First-principles data

hexagonal SnZnY (space group P63/mmc, hexagonal) was studied in r²SCAN+rVV10, where its modulus of elasticity in shear equals 51 GPa and its Young's modulus (Y) equals 124 GPa. hexagonal GaSc2Te (space group P63/mmc, hexagonal) was studied in LDA, where its modulus of elasticity in shear equals 37 GPa and its Young's modulus (Y) equals 96 GPa. Within r²SCAN, orthorhombic FeVZr (space group Amm2, orthorhombic) is found to have a modulus of elasticity in shear of 53 GPa and a Young's modulus (Y) of 140 GPa. AgGe3Te4 (space group Pm) was studied in r²SCAN+rVV10, where its modulus of elasticity in shear equals 18 GPa and its Young's modulus (Y) equals 47 GPa. Within r²SCAN, rhombohedral WInO2 (space group R-3m, rhombohedral) is found to have a modulus of elasticity in shear of 44 GPa and a Young's modulus (Y) of 116 GPa. Within r²SCAN, CuAl2-type dichromium boride is found to have a modulus of elasticity in shear of 205 GPa and a Young's modulus (Y) of 504 GPa. trigonal Ti6N (space group P-31m, trigonal) was studied in r²SCAN, where its modulus of elasticity in shear equals 78 GPa and its Young's modulus (Y) equals 197 GPa. Within r²SCAN, monoclinic InRu3Co (space group Cm, monoclinic) is found to have a modulus of elasticity in shear of 58 GPa and a Young's modulus (Y) of 158 GPa. orthorhombic ZnMg2SeS2 (space group Cmc21, orthorhombic) was studied in r²SCAN+rVV10, where its modulus of elasticity in shear equals 22 GPa and its Young's modulus (Y) equals 60 GPa. tetragonal PdPr2BaO5 (space group P4/mbm, tetragonal) was studied in r²SCAN, where its modulus of elasticity in shear equals 58 GPa and its Young's modulus (Y) equals 151 GPa. orthorhombic NiTi4Si4 (space group Pnma, orthorhombic) was studied in r²SCAN, where its modulus of elasticity in shear equals 108 GPa and its Young's modulus (Y) equals 265 GPa. triclinic PtCu8Ag16P7Se32 (space group P1, triclinic) was studied in r²SCAN, where its modulus of elasticity in shear equals 13 GPa and its Young's modulus (Y) equals 36 GPa. Sc5TlGa2 (space group I4/mcm) was studied in r²SCAN, where its modulus of elasticity in shear equals 51 GPa and its Young's modulus (Y) equals 125 GPa. Within r²SCAN, orthorhombic RhTaGe (space group Pnma, orthorhombic) is found to have a modulus of elasticity in shear of 102 GPa and a Young's modulus (Y) of 266 GPa. Within r²SCAN+rVV10, orthorhombic SnSCNF (space group Pnma, orthorhombic) is found to have a modulus of elasticity in shear of 8 GPa and a Young's modulus (Y) of 22 GPa. Within r²SCAN+rVV10, orthorhombic dicalcium germanate (Ca2GeO4) (space group Pnma, orthorhombic) is found to have a modulus of elasticity in shear of 48 GPa and a Young's modulus (Y) of 124 GPa. Within r²SCAN, rhombohedral OsCe2Si (space group R3m, rhombohedral) is found to have a modulus of elasticity in shear of 58 GPa and a Young's modulus (Y) of 146 GPa. Within r²SCAN+rVV10, trigonal Nb2CuS4 (space group P3m1, trigonal) is found to have a modulus of elasticity in shear of 35 GPa and a Young's modulus (Y) of 91 GPa. Within r²SCAN, tetragonal Ir2NbTi (space group P4/mmm, tetragonal) is found to have a modulus of elasticity in shear of 113 GPa and a Young's modulus (Y) of 295 GPa. Within r²SCAN, rhombohedral Cr3AlMn2S8 (space group R-3m, rhombohedral) is found to have a modulus of elasticity in shear of 38 GPa and a Young's modulus (Y) of 101 GPa. Within GGA-PBEsol, hexagonal Al3Zr10Sb3 (space group P-62m, hexagonal) is found to have a modulus of elasticity in shear of 61 GPa and a Young's modulus (Y) of 156 GPa. Within r²SCAN, HoCuGe (space group P63mc) is found to have a modulus of elasticity in shear of 60 GPa and a Young's modulus (Y) of 149 GPa. monoclinic Co2SiP4O14 (space group C2/c, monoclinic) was studied in r²SCAN+U, where its modulus of elasticity in shear equals 48 GPa and its Young's modulus (Y) equals 118 GPa. AgCuGeTe3 (space group P21/m) was studied in r²SCAN+rVV10, where its modulus of elasticity in shear equals 20 GPa and its Young's modulus (Y) equals 52 GPa.